When tetragonal Ti5Se4(100) grown on cubic Cu(110), fit 3 is calculated with r2SCAN+rVV10, the ideal work of separation (W_sep) is 1.12 J/m^2, the shortest interfacial contact distance is 2.25 Å and the contact potential is -0.973 eV.